Calculated properties

PET-MAD-S 1.6+D3(BJ) (machine-learned potential) run on SiGeS₄ (P2₁, no. 4) finished: shear modulus (Hill average) = 10.49 GPa, Young's modulus (Hill average) = 26.21 GPa, highest zone-centre vibration of the computed cell = 561.8 cm⁻¹, energy of mixing from SiS2 and GeS2 in the P21/c structure = 0.210 meV/atom, Poisson's ratio (Hill average) = 0.249
BEEF-vdW run on LaPdAgAl₂ (Cmme, no. 67), Pb_Al center (5-fold site), 1 in 12 (remark: doubtful: it includes the strain energy of another functional's geometry) finished: substitution energy = 0.84 eV
r2SCAN run on Ca₃Mg₇Ag₄ (C2/m, no. 12), Al_Mg center (site 2 of 4), 1 in 21 finished: lattice constant a = 16.79 Å, lattice constant b = 4.530 Å, lattice constant c = 10.47 Å, mean distance from the doped site to its 3 nearest neighbours = 2.746 Å, change in volume per atom = -0.752 %
PBEsol run on FeAlO₄ (I4₁md, no. 109), neutral Fe_Al center, 36-atom cell, from the pure elements (remark: not the ground state) finished: defect formation energy = 3.49 eV
r2SCAN run on AlNbCN (P3m1, no. 156), Cl_C center, 1 in 9 finished: lattice constant a = 3.214 Å, lattice constant c = 5.668 Å, mean distance from the doped site to its 4 nearest neighbours = 2.394 Å, change in volume per atom = 1.000 %
HSE06 run on Pd₃Se₂ (R32, no. 155), neutral Pd_Se center, 45-atom cell, Pd-rich (remark: doubtful: it includes the strain energy of another functional's geometry) finished: defect formation energy = 1.71 eV
r2SCAN+D3(BJ)-ATM run on Cu₇GaAl₄ (P1̄, no. 2), neutral V_Al center (next to 3 Al, 8 Cu and 1 Ga), 24-atom cell, from the pure elements (remark: doubtful) finished: defect formation energy = 1.15 eV
BEEF-vdW run on Pu₂O₂S (P3̄m1, no. 164), N_S center, 1 in 6 finished: net spin moment of the cell = 59 μB, largest spin moment on one atom = 4.960 μB
LDA run on Mg₂FeO₄ (I4₁/amd, no. 141) finished: density of states within about 0.4 eV of the Fermi level = 0.399 states/eV per atom, spin polarisation near the Fermi level = 99.48 %, largest spin moment on one atom = 3.205 μB
r2SCAN+SOC run on Ge3Si11C2 (P1), N substituting for C (next to 4 Si), 1 in 4 (remark: doubtful: it includes the strain energy of another functional's geometry) finished: substitution energy = -0.96 eV
PBEsol run on ZrNi₂Cu₃ (Cmmm, no. 65) finished: density of states within about 0.4 eV of the Fermi level = 0.619 states/eV per atom
r2SCAN run on Ti3Pd2 (P4/mmm) finished: density of states within about 0.2 eV of the Fermi level = 0.944 states/eV per atom, spin polarisation near the Fermi level = 9.47 %, largest spin moment on one atom = 0.617 μB
r2SCAN run on Al3GaN3P (Pm) finished: volume = 12.7 Å³ per atom
PBEsol run on Hg₃Zn₅FeSe₉ (P31m, no. 157), middle pair (remark: doubtful) finished: interaction energy of the pair (negative for attraction) = 0.166 eV
HSE03 run on La₂PdSi₃ (Fmmm, no. 69) finished: density of states within about 0.4 eV of the Fermi level = 0.404 states/eV per atom
PBEsol run on RbHgBr₃ (C2/m, no. 12), (001) slab, 10.2 Å film finished: surface energy = 0.07 J/m²